Computed values

Formula	System	Functional	Remark	Result
amorphous SiO2 with 4.1 OH per nm²	C atom (in a molecule with no bond to the surface; bonded to 2 H, N and C; one of 2 alike) of intact adsorbed trimethyl(pyrrolidino)silane, coverage 0.69 per nm²	PBEsol ΔSCF on r2SCAN+rVV10 geometries	not checked against measurements; one small patch, and a learned potential made the glass; the surface is metastable, as it has a lower form; at best metastable, as a reacted form is lower	core-level C 1s binding-energy shift (relative to C bonded to 2 H, N and C in gaseous SiMe3(NC4H8)) 0.00 eV
elementary step CH3C(CH)CH3* + * → CH3C(C)CH3* + H* on TaSi2(10-12) with Si termination	-	r2SCAN+rVV10//rev-vdW-DF2	not checked against measurements	reaction energy (each species adsorbed separately) -0.01 eV